First-principles data

Crystal  Symmetry  Case  Method  Remark  Energy of formation [eV/atom]
Zn4SSe2Te  I-4  -  PET-OMAD-S (machine-learned potential)  -  -0.62
Hf3Zr3Ti2O16  C2  -  MACE-MPA-0+D3(BJ) (machine-learned potential)  -  -3.56
ScCuF4  R-3m  -  SevenNet-0 (machine-learned potential)  -  -2.77
SnSiC2  P3m1  -  GGA-PBEsol  -  0.41
TiTaRu2  P4/mmm  -  r²SCAN  doubtful: it includes the strain energy of another functional's geometry  -0.59
PdPtSe2  R3m  -  LDA  -  -0.27
Ga2SbAs  P3m1  P3m1-type order, 12% pairs of dissimilar atoms  GGA-PBEsol  -  -0.18
Nb2WZrSe8  Imm2  -  PBE+D3(BJ)  -  -0.82
ZrSiC2  R3m  -  AM05  -  0.05
MgScInC  P-6m2  -  GGA-PBEsol  -  -0.18
Lu2AlAs3  P-6m2  -  GGA-PBEsol  -  -0.90
AsNbS4  -  free-standing 2D crystal  GGA-PBEsol  -  -0.43
MoIr  P-3m1  -  WC  doubtful: it includes the strain energy of another functional's geometry  0.10
MgFe6Ga6  P6/mmm  -  GGA-PBE  doubtful: it includes the strain energy of another functional's geometry  -0.17
MgHg3S4  Pm  -  r²SCAN  doubtful  -0.55
Hf2CO  R-3m  -  revTPSS  doubtful: it includes the strain energy of another functional's geometry  -1.90
HgSn2ZnS4  P4/nmm  -  MACE-MPA-0 (machine-learned potential)  doubtful: it includes the strain energy of another functional's geometry  -0.16
Pt2GeSi  Pmn21  -  PW91  doubtful: it includes the strain energy of another functional's geometry  -0.54
CoPdNi2Ge4  Pm  -  PET-OMat-S (machine-learned potential)  -  -0.30
TaZrS3Te  P3m1  -  PET-OMAD-S (machine-learned potential)  doubtful: it includes the strain energy of another functional's geometry  -1.07
GdTl9Te6  I4/m  -  PBE+U  -  -0.64
ScCu2InO4  C2/m  -  r²SCAN  doubtful: it includes the strain energy of another functional's geometry  -1.97
Ru4Ge3C  R3  -  AM05  doubtful: it includes the strain energy of another functional's geometry  0.05
WVSe3Te  P3m1  -  rev-vdW-DF2  -  -0.49
KLaAu4O8  I-4  -  PBE+D3  doubtful: it includes the strain energy of another functional's geometry  -1.01
La2ZnTiO6  P4/mmm  -  GGA-PBEsol  -  -2.93
Pd2Ni2GeSi3  Pm  -  SevenNet-l3i5 (machine-learned potential)  -  -0.46
Ta5ZrC3Si3  Cm  -  PW91  doubtful: it includes the strain energy of another functional's geometry  -0.44
CdZn3S4  Pm  -  GGA-PBE  doubtful: it includes the strain energy of another functional's geometry  -0.76
CrTaO2S2  Cmmm  -  GGA-PBE  -  -1.45
ScYN2  C2  -  GGA-PBE  -  -1.74
WVB2  Pmm2  -  GGA-PBE  -  -0.14